Computed values

bare Co(0001), Si atom (bonded to 3 H and N, and to 2 Co of the surface) of intact adsorbed trisilylamine, coverage 1.19 per nm² by RPBE ΔSCF on r2SCAN+rVV10 geometries (remark: not checked against measurements; at best metastable, as a reacted form is lower) -> vacuum-referenced Si 2p3/2 BE shift (adsorbate-free substrate's work function added) from the gas-phase SiH3(NSi2H6) value for Si with bonds to 3 H and N -1.86 eV
OH-terminated α-cristobalite SiO2(101) bearing 4.9 single Si–OH groups per square nanometer, Si atom (in C3H9O5Si; bonded to 3 O, and to O of the surface) of the adsorbed product of the step O-SiMe(OMe)2* + O3 → O-Si(OMe)2(OOOMe)* (earlier: SiMe(OMe)3 binds at O-H and loses OMe as MeOH), at a coverage of 0.61/nm² by PBEsol ΔSCF on r2SCAN+rVV10 geometries (remark: not checked against measurements; the product may have lower forms) -> core-level Si 2p3/2 binding-energy shift (relative to Si bonded to 3 O and C in gaseous SiMe(OMe)3) 1.14 eV
clean (001)-oriented monoclinic HfO2 surface, Si atom (bonded to 4 C) of intact adsorbed SiMe4, at a coverage of 0.95/nm² by r2SCAN ΔSCF on r2SCAN+rVV10 geometries (remark: not checked against measurements; the surface is metastable, as it has a lower form) -> core-level Si 2p3/2 binding-energy shift (relative to Si bonded to 4 C in gaseous SiMe4) 0.03 eV, initial-state part of the Si 2p3/2 shift (relative to Si bonded to 4 C in gaseous SiMe4) 1.04 eV, final-state (screening) part of the Si 2p3/2 shift (relative to Si bonded to 4 C in gaseous SiMe4) -1.01 eV
bare (101) surface of anatase TiO2, Si atom (bonded to H and 3 Cl) of intact adsorbed SiHCl3, at a coverage of 0.86/nm² by r2SCAN ΔSCF on r2SCAN+rVV10 geometries (remark: not checked against measurements; at best metastable, as a reacted form is lower) -> Si 2p3/2 core-level binding energy shift ΔE_B referenced to Si coordinated by H and 3 Cl in the free SiHCl3 molecule -0.61 eV, ΔBE_i(Si 2p3/2) vs. gas-phase SiHCl3, Si bonded to H and 3 Cl 0.58 eV, final-state component of the Si 2p3/2 core-level shift (CLS) vs. Si bonded to H and 3 Cl in gas-phase SiHCl3 -1.19 eV
gaseous methylsilane (SiH3Me), Si atom (bonded to 3 H and C), isolated gas-phase molecule by CCSD(T) with a fixed core hole on r2SCAN+rVV10 geometries -> XPS chemical shift of Si 2p3/2 vs. Si bonded to 4 H in SiH4(g) -0.43 eV
Mo(110), with half a layer of O in threefold hollows (2×1), Si atom (in SiH3; bonded to 3 H, and to O of the surface) of the adsorbed product of the step SiH3(NiPr2) → SiH3* + NiPr2*, coverage 0.89 per nm² by PBEsol ΔSCF on r2SCAN+rVV10 geometries (remark: not checked against measurements; the product may have lower forms) -> vacuum-referenced Si 2p3/2 BE shift (adsorbate-free substrate's work function added) from the gas-phase SiH3(NiPr2) value for Si with bonds to 3 H and N 0.05 eV
bare hexagonal La2O3(0001), Si atom (in Cl3Si; bonded to 3 Cl, and to O of the surface) of reacted SiCl4 (split into Cl3Si (on La and O) and Cl (on La)), coverage 0.83 per nm² by r2SCAN ΔSCF on r2SCAN+rVV10 geometries (remark: not checked against measurements; other products may be lower; a little less sure, as it converged slowly) -> XPS chemical shift of Si 2p3/2 vs. Si bonded to 4 Cl in SiCl4(g) -2.01 eV, final-state effect on the Si 2p3/2 core-electron binding energy shift from Si bonded to 4 Cl in gaseous SiCl4 -0.98 eV
(111) surface of iridium with 25% of its fcc hollows occupied by oxygen in a 2×2 superstructure, Si atom (in C2H7NSi; bonded to H and N, and to O and Ir of the surface) of reacted SiH3(NMe2) (split into C2H7NSi (on Ir and O), H (on Ir) and OH (with O from the slab, with no bond to the surface)), at a coverage of 0.98/nm² by RPBE ΔSCF on r2SCAN+rVV10 geometries (remark: not checked against measurements; other products may be lower) -> core-level Si 2p3/2 binding-energy shift (relative to Si bonded to 3 H and N in gaseous SiH3(NMe2), after adding the adsorbate-free surface's work function) -0.90 eV
Si(100)-(2×1), with one OH and one H on each dimer, and every OH on the same side of the row, Si atom (bonded to 2 Cl, and to O of the surface) of intact adsorbed SiCl2, coverage 0.85 per nm² by r2SCAN ΔSCF on r2SCAN+rVV10 geometries (remark: not checked against measurements; the surface is metastable, as it has a lower form; at best metastable, as a reacted form is lower) -> XPS chemical shift of Si 2p3/2 vs. Si bonded to 2 Cl in SiCl2(g) -2.95 eV, initial-state term of ΔE_B(Si 2p3/2) relative to Si attached to 2 Cl in SiCl2 gas -1.13 eV, final-state effect on the Si 2p3/2 core-electron binding energy shift from Si bonded to 2 Cl in gaseous SiCl2 -1.82 eV
hydroxylated wurtzite ZnO(0001) (5.6 bridging OH/nm²), Si atom (bonded to N and 3 C) of intact adsorbed SiMe3(NMe2), at a coverage of 0.92/nm² by HSE06 ΔSCF on r2SCAN+rVV10 geometries (remark: not checked against measurements; the slab has an unscreened polarization field; a bond of the surface opens) -> ΔBE(Si 2p3/2) vs. Si bonded to N and 3 C in Me3SiNMe2(g) -0.96 eV
bare TiN(100), Si atom (in SiH3; bonded to 3 H, and to N of the surface) of reacted SiH3Cl (split into SiH3 (on N and Ti) and Cl (on Ti)), coverage 0.86 per nm² by PBEsol ΔSCF on r2SCAN+rVV10 geometries (remark: not checked against measurements; other products may be lower) -> vacuum-referenced Si 2p3/2 BE shift (adsorbate-free substrate's work function added) from the gas-phase SiH3Cl value for Si with bonds to 3 H and Cl -3.59 eV
bare GaN(10-10), Si atom (in SiH3; bonded to 3 H, and to N of the surface) of reacted SiH4 (split into SiH3 (on N) and H (on Ga)), coverage 1.01 per nm² by HSE06 ΔSCF on r2SCAN+rVV10 geometries (remark: not checked against measurements; other products may be lower) -> XPS chemical shift of Si 2p3/2 vs. Si bonded to 4 H in SiH4(g) -0.90 eV
adsorbate-free Ge(100) with buckled Ge-Ge dimers in a p(2×2) arrangement, Si atom (in Cl3Si; bonded to 3 Cl, and to Ge of the surface) of the adsorbed product of the step SiCl3* → SiCl2* + Cl* (earlier: Si2Cl6 dissociates at its bond to SiCl3; SiCl3 = trichlorosilyl), at a coverage of 0.78/nm² by HSE06 ΔSCF on r2SCAN+rVV10 geometries (remark: not checked against measurements; the product may have lower forms) -> Si 2p3/2 binding energy minus that of Si bonded to 3 Cl and Si in gaseous Si2Cl6 -2.20 eV
hydroxyl-terminated α-Al2O3(0001) at a bridging OH coverage of 15.3 nm⁻², Si atom (in a molecule with no bond to the surface; bonded to N and 3 C) of intact adsorbed trimethyl(pyrrolidino)silane, at a coverage of 0.73/nm² by HSE06 ΔSCF on r2SCAN+rVV10 geometries (remark: not checked against measurements) -> core-level Si 2p3/2 binding-energy shift (relative to Si bonded to N and 3 C in gaseous SiMe3(NC4H8)) -0.62 eV
half-monolayer (2×1) phase of O in triply coordinated sites on W(110), Si atom (in C3H9Si; bonded to 3 C, and to O of the surface) of reacted SiMe3Cl (split into C3H9Si (on O) and Cl (on W)), at a coverage of 0.88/nm² by RPBE ΔSCF on r2SCAN+rVV10 geometries (remark: not checked against measurements; other products may be lower) -> Si 2p3/2 core-level shift relative to Si bonded to 3 C and Cl in gas-phase SiMe3Cl (adsorbate-free surface's work function added) -0.90 eV
hydroxyl-covered monoclinic ZrO2(-111) with a bridging OH density of 4.5 × 10¹⁴ cm⁻², Si atom (bonded to 4 F, and to 2 O of the surface) of intact adsorbed SiF4, at a coverage of 0.75/nm² by PBEsol ΔSCF on r2SCAN+rVV10 geometries (remark: not checked against measurements; a bond of the surface opens) -> XPS chemical shift of Si 2p3/2 vs. Si bonded to 4 F in SiF4(g) -3.94 eV